{"formula": "NbReSi4 (niobium rhenium silicide)", "sg": "C2/m", "case": "+2.4% biaxial strain in the (001) plane", "xc": "PET-OMAD-S (machine-learned potential)", "energy relative to the unstrained structure [meV atom⁻¹]": 18.84, "avg. in-plane stress (+ = tension) [GPa]": 8.881}
{"formula": "Cu2In2Se3S", "sg": "C2", "case": "+1.6% uniaxial strain along [010], other dimensions held", "xc": "WC", "energy relative to the unstrained structure [meV atom⁻¹]": 1.474, "longitudinal stress in uniaxial tension (+) or compression (−) [GPa]": 1.221}
{"formula": "CuI", "case": "sheet, +3% uniaxial strain in its plane, at right angles to a shortest lattice vector", "xc": "PBEsol+D3(BJ)", "energy relative to the unstrained structure [meV atom⁻¹]": 3.701, "uniaxial membrane stress (negative in compression) [N/m]": 1.093}
{"formula": "Co3Pt2Ni3", "sg": "P-4m2", "case": "+2% biaxial strain in the (001) plane, other dimensions held", "xc": "CHGNet 0.3.0 (machine-learned potential)", "energy relative to the unstrained structure [meV atom⁻¹]": 10.80, "avg. in-plane stress (+ = tension) [GPa]": 6.982}
{"formula": "zinc-blende HgSe", "sg": "F-43m", "case": "+1.2% biaxial strain in the (111) plane", "xc": "PBEsol", "energy relative to the unstrained structure [meV atom⁻¹]": 2.034, "avg. in-plane stress (+ = tension) [GPa]": 1.000}
{"formula": "InAl3O6 (indium aluminum oxide)", "sg": "R3", "case": "+1.5% biaxial strain in the (10-10) plane, other dimensions held", "xc": "PBEsol", "energy relative to the unstrained structure [meV atom⁻¹]": 6.206, "avg. in-plane stress (+ = tension) [GPa]": 7.005}
{"formula": "In2GaSb3 (indium gallium antimonide)", "sg": "P3m1", "case": "-3% uniaxial strain along [0001], other dimensions held", "xc": "SevenNet-l3i5 (machine-learned potential)", "energy relative to the unstrained structure [meV atom⁻¹]": 5.370, "longitudinal stress in uniaxial tension (+) or compression (−) [GPa]": -1.684}
{"formula": "cubic CaTiO3", "sg": "Pm-3m", "case": "+2% biaxial strain in the (001) plane, other dimensions held", "xc": "PET-OMat-S (machine-learned potential)", "energy relative to the unstrained structure [meV atom⁻¹]": 11.60, "avg. in-plane stress (+ = tension) [GPa]": 7.512}
{"formula": "ThAu intermetallic", "sg": "Cmcm", "case": "+1.5% biaxial strain in the (001) plane", "xc": "SevenNet-l3i5 (machine-learned potential)", "energy relative to the unstrained structure [meV atom⁻¹]": 2.638, "avg. in-plane stress (+ = tension) [GPa]": 1.079}
{"formula": "Co3Pd3In2Bi2 intermetallic", "sg": "Pmm2", "case": "+2% biaxial strain in the (010) plane", "xc": "PET-OMat-S (machine-learned potential)", "energy relative to the unstrained structure [meV atom⁻¹]": 8.703, "avg. in-plane stress (+ = tension) [GPa]": 3.571}
{"formula": "CaPbTi2O6", "sg": "P4mm", "case": "+0.75% uniaxial strain along [110]", "xc": "MACE-MPA-0 (machine-learned potential)", "energy relative to the unstrained structure [meV atom⁻¹]": 0.271, "longitudinal stress in uniaxial tension (+) or compression (−) [GPa]": 0.857}
{"formula": "Hg6S2SeTe3", "sg": "Cm", "case": "+2% biaxial strain in the (001) plane", "xc": "Stillinger-Weber (force field)", "energy relative to the unstrained structure [meV atom⁻¹]": 4.805, "avg. in-plane stress (+ = tension) [GPa]": 1.290}